{"compound": "CLi2Nd2S2", "space_group": "R-3m", "method": "PBE", "remark": "4f levels left out", "theoretical minimum direct energy gap [eV]": 0.38}
{"compound": "LiGaH4 (lithium tetrahydridogallate)", "space_group": "C2/c", "method": "r²SCAN", "theoretical minimum direct energy gap [eV]": 5.04}
{"compound": "perovskite holmium cobaltite", "method": "PBE", "remark": "4f levels left out", "theoretical minimum direct energy gap [eV]": 0.38}
{"compound": "cubic lithium zinc antimonide", "method": "HSE06", "theoretical minimum direct energy gap [eV]": 1.57}
{"compound": "Rb2Co2O5", "space_group": "R-3m", "method": "r2SCAN+U", "theoretical minimum direct energy gap [eV]": 1.71}
{"compound": "MgNa3NbO5", "space_group": "P-1", "method": "HSE06", "theoretical minimum direct energy gap [eV]": 5.12}
{"compound": "Cu3O2Rb", "space_group": "P-3m1", "method": "r2SCANh", "theoretical minimum direct energy gap [eV]": 2.54, "ρ [g/cm^3]": 4.34}
{"compound": "ahrensite (ferrous orthosilicate)", "lab value": "density 4.85 g/cm³ (spinel)", "method": "HSE06", "theoretical minimum direct energy gap [eV]": 3.21, "ρ [g/cm^3]": 4.85}
{"compound": "AgCl6CoRb2", "space_group": "Fm-3m", "method": "r2SCAN+rVV10", "theoretical minimum direct energy gap [eV]": 1.17}
{"compound": "Cl2CoLi", "space_group": "R-3m", "method": "HSE06", "theoretical minimum direct energy gap [eV]": 3.34}
{"compound": "Pb2S3Tl2", "space_group": "C2/c", "method": "HSE06", "theoretical minimum direct energy gap [eV]": 1.50}
{"compound": "F4Na4NiO", "space_group": "Pmmn", "method": "r2SCAN+U", "theoretical minimum direct energy gap [eV]": 3.67}
{"compound": "Ba(OH)2·H2O", "space_group": "Pm", "method": "r²SCAN", "theoretical minimum direct energy gap [eV]": 5.28}
{"compound": "K2ZrF6 (potassium zirconium fluoride)", "space_group": "C2/c", "method": "HSE06", "theoretical minimum direct energy gap [eV]": 8.04}
{"compound": "P4RuSi4", "space_group": "C2", "method": "HSE06", "theoretical minimum direct energy gap [eV]": 1.94}
{"compound": "Rb2AgNbS4", "space_group": "Fddd", "method": "r²SCAN", "theoretical minimum direct energy gap [eV]": 2.51}
{"compound": "BaF4Tl2", "space_group": "I4/mmm", "method": "PBE", "theoretical minimum direct energy gap [eV]": 4.10}
{"compound": "BiBrMgO2", "space_group": "P4mm", "method": "HSE06", "theoretical minimum direct energy gap [eV]": 4.37}
{"compound": "PbSiO3 (lead metasilicate)", "space_group": "Pbcm", "method": "r2SCAN+rVV10", "theoretical minimum direct energy gap [eV]": 3.21}
{"compound": "As2CdLaLi", "space_group": "P3m1", "method": "HSE06", "theoretical minimum direct energy gap [eV]": 1.36}
{"compound": "KGdTe2", "space_group": "R-3m", "method": "PBE", "theoretical minimum direct energy gap [eV]": 0.94}
{"compound": "TlBeSiF7", "space_group": "P3m1", "method": "r2SCAN0", "theoretical minimum direct energy gap [eV]": 7.79, "theoretical band gap in the presence of spin-orbit coupling [eV]": 7.42, "ρ [g/cm^3]": 4.21, "energy relative to competing phases [meV atom⁻¹]": 71}
{"compound": "BO4W", "space_group": "I4_1/a", "method": "HSE06", "theoretical minimum direct energy gap [eV]": 2.88}
{"compound": "Cl3SrTl", "space_group": "Pnma", "method": "HSE06", "theoretical minimum direct energy gap [eV]": 5.22}